DFT results

With HSE06, we obtain for an interface-adjacent H interstitial in the HfO2/GaAs(110) heterostructure (1.7 Å into the amorphous HfO2 from interface 2, the lower (110) face of GaAs against HfO2, bonded to 1 O at charge +1, bonded to 1 Ga + 1 Hf at charge -1) (remark: one site in one model; a metastable level; the H stays a proton, with its electrons on the stack's own atoms; its depth differs with its charge; this method missed its lab check) a thermodynamic charge-state transition energy (0/-1) from the valence band top of GaAs of 0.22 eV, an E_CBM(GaAs) − ε(0/-1) of 1.03 eV, an Et − Ev (0/-1), a-HfO2 of 3.34 eV and a separation between the amorphous HfO2 conduction-band edge and the 0/-1 trap level, EC − Et of 2.21 eV.